First-principles data

1. a-SiO₂ (4.1 OH/nm²), reaction O-H* + Ru(tmm)(CO)3 → O-Ru(CO)3(tmm·H)* (Ru(tmm)(CO)3 = tricarbonyl(trimethylenemethane)ruthenium) at a full inhibitor layer of phenol (bound by phenol + OH* → C6H5O* + H2O; 4.1 per nm²), less one molecule per cell,, 1.45 nm² cell, gas at 10 Pa: transition-state theory on rev-vdW-DF2//r2SCAN+rVV10 (remark: not checked against measurements; from a constrained structure, not a true saddle; one patch of a glass that a learned potential made; the product can fall back, so it assumes a further step that takes 1 s; the slab has a lower form; with estimated vibrations) log10 of the net rate per site in s⁻¹ at 150 °C, ignoring competing reactions -32.8, log10 of the net rate per site in s⁻¹ at 250 °C, ignoring competing reactions -29.3, log10 of the net rate per site in s⁻¹ at 350 °C, ignoring competing reactions -26.9
2. clean Ru(0001), reaction HfCp2Me2 → Hf(C5H5)Me2* + C5H5* (HfCp2Me2 = bis(cyclopentadienyl)dimethylhafnium) at a full inhibitor layer of bis(dimethylamino)dimethylsilane (bound by SiMe2(NMe2)2 → SiC6H17N2* + ½ H2; 1.9 per nm²), less one molecule per cell,, 1.57 nm² cell, gas at 10 Pa: transition-state theory on r2SCAN+rVV10 (remark: not checked against measurements; a product has no bond to the surface, and might desorb; an unconfirmed saddle; the product can fall back, so it assumes a further step that takes 1 s; with estimated vibrations) log10 of the net rate per site in s⁻¹ at 150 °C, ignoring competing reactions -11.5, log10 of the net rate per site in s⁻¹ at 250 °C, ignoring competing reactions -9.1, log10 of the net rate per site in s⁻¹ at 350 °C, ignoring competing reactions -9.5